formula & space group & method & remark & result \\
\hline
Mn$_{3}$ZnO$_{4}$ (manganese zinc oxide) & R$\bar{3}$m, #166 & SCAN & - & density of states within about 0.2 eV of the Fermi level 0.030 states/eV per atom; spin polarisation near the Fermi level 59.22 %; largest spin moment on one atom 4.539 μB \\
Fe-Co-Pd compound Fe$_{4}$Co$_{3}$Pd & P4/mmm, #123 & EAM (force field) & - & elastic constant C44 119.9 GPa \\
TiCo6Ge3Si3 & P3m1 & RPBE & doubtful: it includes the strain energy of another functional's geometry & energy of formation -0.4 eV per atom \\
Ga$_{2}$MnSi (gallium manganese silicide) & Fm$\bar{3}$m, #225 & GGA-PBEsol & not the ground state & density of states within about 0.2 eV of the Fermi level 0.830 states/eV per atom; mean Fermi velocity 3.923 10⁵ m/s; spin polarisation near the Fermi level -63.99 %; largest spin moment on one atom 3.223 μB \\